First-principles data

Q: What does r²SCAN on HSE06 geometries give for the (Zn_Sn + Ga_Sn) complex in rutile stannic oxide (charge -2, spin 1/2, about Cs symmetry, nucleus: Sn with 6 O at 1.99 to 2.11 Å, 3.71 Å from the atom with the most spin) (remark: the isotropic part lacks core polarization)?
A: The Fermi contact term of the ¹¹⁹Sn hyperfine interaction is 14.9 MHz and the axial component b of the tin-119 hyperfine tensor (A∥ = A_iso + 2b) is -0.43 MHz.

Task: estimate the DFT-HSE06 result for C on O's site next to Sn on Ga's site in β-Ga2O3 [C2/m] (charge 0, spin 1/2, on the Ga site with 6 O at a mean 2.00 Å and the O site with 3 Ga at a mean 1.87 Å, about Cs symmetry, nucleus: Sn with 1 C at 2.01 Å and 5 O at 2.05 to 2.18 Å, part of the defect, 2.01 Å from the atom with the most spin) (remark: this charge is never the stable one; the isotropic part lacks core polarization).
Answer: Fermi contact term of the ¹¹⁹Sn hyperfine interaction 697 MHz and axial component b of the tin-119 hyperfine tensor (A∥ = A_iso + 2b) -21.4 MHz